Computed values

1. Mo(CH2CHCH2)Cp(CO)2 adsorbed on Mo(110) precovered with 11.4 H per nm², 1.75 nm² cell: rev-vdW-DF2 (remark: an adsorbed state may be short-lived) q$_{Bader}$(ads) -2.54 e, change in work function due to adsorption -0.82 eV, ω$_{max}$ of the adsorbate (harmonic) 3163 cm^-1
2. CF$_2$ adsorbed on dehydrated a-SiO$_2$ with strained, exposed Si sites and a free OH density of 1.4 nm⁻², coverage 0.69 per nm², intact: r2SCAN+rVV10 (remark: one small patch, and a learned potential made the glass; the surface is metastable, as it has a lower form; at best metastable, as a reacted form is lower in r2SCAN+rVV10) total Bader charge summed over the adsorbate atoms, net of nuclear charge 0.03 e, E$_{vac}$(after adsorption) − E$_{vac}$(before adsorption) -0.11 eV